Within PBEsol, Pd4CuAgSn2 [P4/nmm] (at 16 GPa) is found to have a volume of 14.5 Å³/atom. Within PBEsol, CoNiGe2Si2 [R3m] is found to have a volume of 13.7 Å³/atom. SnIr3O8 [Immm] was studied in PBEsol, where its volume equals 10.9 Å³/atom. Pd3Pt2Ni3 [R3m] (alternating spin-up and spin-down (11-20) planes) was studied in PBEsol, where its volume equals 13.3 Å³/atom. VWB4 [Pmmm] (-1% uniaxial strain along [100]) was studied in HSE06, where its volume equals 8.1 Å³/atom. Within TM, UFe2Si2 [I4/mmm] (remark: doubtful) is found to have a volume of 14.1 Å³/atom. Mg2AlSbN4 [Pmn2_1] (+0.75% [001] uniaxial strain) was studied in r²SCAN, where its volume equals 12.6 Å³/atom. CsHgSbCl6 [P312] was studied in PBEsol, where its volume equals 35.1 Å³/atom. Within HSE06, Mg2CdHg4Te7 [R3m] is found to have a volume of 34.9 Å³/atom. SrCo2SiGe [I4mm] was studied in MACE-MPA-0 (machine-learned potential), where its volume equals 17.3 Å³/atom. Cu4AuIn [C2/m] was studied in vdW-DF-C09, where its volume equals 14.1 Å³/atom. Ga2Al4As5P [P3m1] was studied in PET-OMat-S (machine-learned potential), where its volume equals 23.1 Å³/atom.